Calculated properties

NbAs (niobium arsenide) [I41md], self-supporting film (orientation (112), thickness 0.68 nm), 6 atomic planes, different top and bottom terminations (top: Nb), ordered array of 3.2 Cl adatoms per nm² on the upper surface by PBEsol on rescaled r2SCAN geometries (remark: not checked against measurements) → surface binding energy per adsorbed Cl atom with respect to ½ Cl2 (negative if favourable, not ZPE-corrected) -3.29 eV
Co (cobalt) [P63/mmc], self-supporting film (orientation (0001), thickness 0.79 nm), 4 atomic layers thick, top surface covered by an ordered chlorine overlayer at 9.6 atoms nm⁻² by PBEsol (remark: not checked against measurements; the adsorbed atoms are so close that they probably repel and overlap) → surface binding energy per adsorbed Cl atom with respect to ½ Cl2 (negative if favourable, not ZPE-corrected) -1.15 eV